First-principles data

According to r²SCAN, PbGeC<sub>2</sub> in P3m1, no. 156 has a shear modulus (Hill average) of 94.36 GPa, a Young's modulus (Hill average) of 228.4 GPa, an elastic constant C11 of 263.7 GPa, an elastic constant C12 of 69.85 GPa, an elastic constant C13 of 46.18 GPa and an elastic constant C33 of 333.7 GPa.